First-principles data

r²SCAN run on amorphous In-Ga-O with In:Ga = 2:1, O atom (bonded to 3 In and 1 Ga; 2.27 Å from the defect) at an O vacancy holding one H (charge -1; as H on metal; the missing O was bonded to 4 In; nearest metals In at 2.0 Å, In at 2.2 Å, In at 2.4 Å, In at 2.6 Å and Ga at 3.4 Å) (remark: not checked against measurements; a learned potential made the glass; it may ionize in a larger cell; metals trap two of the electrons, and in HSE06 such forms are almost never as stable as charge +1; includes a lasting rearrangement of the glass; without the cell's charged background, about 0.2 eV higher per unit of positive charge; with the core hole its sign may differ) finished: initial-state O 1s binding-energy shift (relative to its element's mean in the defect-free film) = 0.45 eV, initial-state O 1s binding-energy shift (relative to the same atom without the defect) = 0.82 eV